free pair of neutral phosphorus and cesium atoms, for the lowest-energy unrestricted determinant found / scalar-relativistic PBE0 (remark: unlike r2SCAN's) / number of spin-up minus spin-down electrons with the atoms 1 Å apart: 0.00
non-crystalline In–Ga–Zn oxide with [In]:[Ga]:[Zn] = 2:1:1, In atom (bonded to 5 O; 3.12 Å from the defect) at interstitial H (charge -1; as a hydroxyl; nearest metals Zn at 2.5 Å, Ga at 2.8 Å, In at 2.8 Å, In at 3.0 Å and In at 3.0 Å) / DFT (r2SCAN) (remark: not checked against measurements; a learned potential made the glass; it may ionize in a larger cell; metals trap two of the electrons, and in HSE06 such forms are almost never as stable as charge +1; without the cell's charged background, about 0.2 eV higher per unit of positive charge; with the core hole its sign may differ) / In 1s XPS binding energy shift (initial-state approximation) referenced to the mean of all In sites in the defect-free film: -0.28 eV / initial-state indium 1s core-electron binding energy minus that of the same atom without the defect: 0.09 eV
atomic H adsorbed on fluorinated bixbyite In2O3(111), with 10.1 F per nm², coverage 0.56 per nm² / r²SCAN+rVV10 (remark: a self-trapped state could be lower; the gap nearly closes, so it's sensitive to the cell and method; one of several forms of this termination) / non-local van der Waals contribution to the adsorption energy: -0.04 eV / ZPE change on adsorption: 0.32 eV / highest harmonic vibrational frequency of the adsorbate: 3285 cm-1
gas-phase reaction ZnH(NHtBu) → ZnH(NH2) + Me2C=CH2 / CCSD(T)//PBE0-D3(BJ) (remark: not checked against measurements) / single-step enthalpy barrier at 298 K: 273.9 kJ/mol
the reaction Ti(N(CH3)2)3(Cp)* → Ti(N(CH3)2)3* + (Cp)* on Si-terminated C54-TiSi2(111) / RPBE//rev-vdW-DF2 (remark: a much lower path may exist; DFT didn't follow the whole path) / ETS − E(gas-phase reactant): 1.80 eV
Sn–O bond cleavage in Sn(OH)3-OSn(OH)3 (a cluster model of SnO2) by H2PO4⁻ in aqueous solution, extra explicit waters: 3, etchant: 1 M, path: new group binds to the metal first / ωB97M-V/SMD//B3LYP-D4 (remark: this method missed its lab check; includes the metal's uptake of water; the metal may hold too few waters; forms with a further bridge, which can be much lower, were left out) / Gibbs energy change ΔG for forming the prereaction complex from the separated reactants at 25 °C: -52.4 kJ/mol / first transition-state free energy referenced to the reactants at infinite separation (tin–oxygen bond formation, 25 °C): -48.3 kJ/mol / Gibbs free energy of the intermediate (bond intact, new non-water ligand on the metal) relative to the separated reactants at 25 °C: -102.9 kJ/mol / Gibbs energy of the Sn–O cleavage transition state (TS2) at 25 °C measured from the reactants at infinite separation: -62.4 kJ/mol / relative Gibbs energy of the post-reaction complex (25 °C, separated reactants as zero): -69.9 kJ/mol
free pair of neutral manganese and tantalum atoms, lowest-energy electronic solution found, vs. two non-interacting atoms / scalar-relativistic Hartree-Fock (remark: not checked against measurements) / pair interaction energy at an interatomic distance of 0.7 Å: 669.7 eV / pair interaction energy at an interatomic distance of 0.8 Å: 373.7 eV / pair interaction energy at an interatomic distance of 0.9 Å: 215.0 eV
reaction Ru(C2H5)Cp(CO)2* → Ru(CH3CH)Cp(CO)2* + H* on Ru(10-15) / optB88-vdW//rev-vdW-DF2 (remark: the same calculation in rev-vdW-DF2 missed its lab check) / activation barrier relative to the adsorbed reactant: 0.73 eV / ETS − E(gas-phase reactant): -2.61 eV
amorphous phase of Si3N4, reaction Si-N + NH3 → Si-NH2 + H-N of one molecule with one Si-N bond, attack at the Si of one SiN4 unit, 1.84 Å bond taken as typical, leaving N shared by 3 Si at 102° and 118° to this bond / r²SCAN+rVV10 (remark: a learned potential made the glass; other bonds change too; the highest of 2 saddles; a higher saddle may lie on the way) / transition-state ΔZPE with respect to the free molecule and the bare glass: 0.07 eV
methyl-terminated amorphous SiO2 with residual OH (2.8 Si-CH3 and 1.4 OH per nm²), a model of SiOCH, HfCl4 adsorbed on a full inhibitor layer of butylphosphonic acid (bound by BuPO3H2 + OH* → PC4H10O3* + H2O; 0.7 per nm²), in-plane cell area 1.45 nm² / r²SCAN+rVV10 (remark: one patch of a glass that a learned potential made; the slab may have a lower form) / d_min(Cl_molecule–H_inhibitor): 2.02 Å / shortest Hf–O distance between the molecule and the surface (Hf in the molecule, O in the surface): 2.46 Å / d_min(Hf_molecule–O_inhibitor): 2.16 Å / height of the precursor's Hf relative to the undisturbed layer's topmost non-H atom: 0.2 Å / q_Bader of the adsorbed molecule: -0.07 e
Ga on Sn's site in free-standing monolayer 1T-SnSe2 / hybrid DFT (HSE06) (remark: such values missed their lab check) / E(+1/-1) - E_VBM: 0.81 eV / E_CBM - E(+1/-1): 0.71 eV / ε(+1/-1) vs. vacuum: -5.77 eV
Rh2Si (No. 62), Rh_Si-V_Si pair / RPBE (remark: the same calculation in r2SCAN missed its lab check on diffusion in compounds; a lower path may exist) / Ea of diffusion along [001], formation energy included, stoichiometric material at 300 °C: 5.23 eV
wz-GaN:Zn,Ta with 33.3% Zn and 16.7% Ta as percentages of all cation sites, stress-free, Ga24Zn16Ta8N48 SQS supercell, one configuration / DFT (PBEsol) (remark: not checked against measurements) / low-frequency dielectric constant for E ⊥ c, clamped cell: 12.32 / static k value along c at fixed strain: 15.33
BaSn (No. 63), DFT-r2SCAN optimised structure, c0 < a0 < b0 / r²SCAN + Boltzmann transport with a constant mean free path (remark: not checked against measurements) / Δρ⊥/ρ0 (orbital, averaged over three axes, Bλ = 100 T·nm): 1.9 % / Δρ⊥/ρ0 (orbital, averaged over three axes, Bλ = 1000 T·nm): 100 % / orbital Δρ/ρ (B ∥ I, three-axis average, Bℓ = 100 T nm): 0.24 % / orbital Δρ/ρ (B ∥ I, three-axis average, Bℓ = 1000 T nm): 5.0 %
zinc(II) oxide (ZnO), carbon diffusing interstitially, path: the lowest for long-range travel within one plane, charge +2 / DFT (r2SCAN) (remark: a rival form or path lies close; not checked against measurements) / activation volume for migration (positive when the barrier increases with pressure): -2.4 Å3 / rate of change of the diffusion barrier with equibiaxial tensile strain in the (001) plane: 69 meV/% / minimum strain derivative of the migration barrier over orientations, uniaxial stress along [100] (tensile strain positive): -17 meV/% / largest (most positive) strain coefficient of the migration energy among orientations, under uniaxial tension along [100]: 75 meV/%
low-density amorphous InGaZnO4 (4.75 g/cm³), Zn atom (bonded to 4 O; 2.86 Å from the defect) at an O vacancy (charge +2; the missing O was bonded to 1 Ga and 2 Zn; nearest metals Ga at 2.5 Å, Zn at 2.8 Å, Zn at 2.9 Å, In at 3.0 Å and Ga at 3.7 Å) / HSE06 on r²SCAN geometries (remark: such values missed their lab check; a learned potential made the glass) / ⁶⁷Zn quadrupolar coupling constant C_Q: 27.5 MHz
silicon (Si), Ta(Si) defect, charge 0, spin 1/2, about D2d symmetry, nucleus: Si with 4 Si at 2.36 Å, 6.66 Å from the atom with the most spin, mean of 8 alike / r²SCAN on HSE06 geometries / Voronoi spin population of the atom: 0.000 electrons
GeH4 adsorbed on bare bixbyite Y2O3(111), coverage 0.52 per nm², intact / r²SCAN+rVV10 (remark: not checked against measurements) / adsorption energy (negative if bound): -0.46 eV
cobalt (Co) (No. 194), substrate-free layer, 1.19 nm thick, parallel to the (0001) plane, 6 ML thick / RPBE on rescaled PBEsol geometries (remark: this method missed its lab check on elements' work functions) / work function: 4.74 eV
reaction of [ZrCl2(OH)2(H2O)2] with H⁺ and Cl⁻ in water to give [ZrCl3(OH)(H2O)2] and H2O / PBE0-D3(BJ)/SMD//B3LYP-D4 with no outer waters and a literature proton hydration energy (remark: not checked against measurements, and ωB97M-V/SMD's mean absolute error on binding constants is 8.1 log units) / decimal logarithm of the equilibrium constant K at 25 °C: 6.9
polar Pca2₁ HfO2 with cation-site fractions of 6.25% Al and 6.25% Ta, (001) film, -2% biaxial strain, one Hf28Al2Ta2O64 SQS / DFT (r2SCAN) (remark: not checked against measurements) / unit-cell dimension a: 5.151 Å / lattice parameter b: 4.891 Å / unit-cell edge c: 5.099 Å
Ge-O bond-breaking step for Ge (cluster model GeH(GeH3)2-OH) reacting with HCl in water, 3 extra explicit H2O, [preassociated etchant] = 1 M, associative mechanism / PBE0-D3(BJ)/SMD//B3LYP-D4 (remark: this method missed its lab check; no saddle was found, so a constrained structure stands in for it) / Gibbs energy of the Ge–O cleavage transition state (TS2) at 25 °C measured from the reactants at infinite separation: -3.6 kJ/mol
gas-phase dissociation InMe2(OSiH3) → InMe2 + SiH3O / B2GP-PLYP-D3(BJ)//ωB97X-D3(BJ) (remark: not checked against measurements) / bond dissociation energy at 0 K: 4.37 eV
monoclinic hafnia (No. 14), Au(Hf) defect, charge 0, spin 1/2, about C1 symmetry, nucleus: O with 3 Hf at 2.06 to 2.16 Å and 1 O at 2.36 Å, 2.36 Å from the atom with the most spin / r²SCAN on HSE06 geometries (remark: this charge is never the stable one) / ¹⁷O quadrupole coupling constant: -2.79 MHz / Voronoi spin population of the atom: 0.201 electrons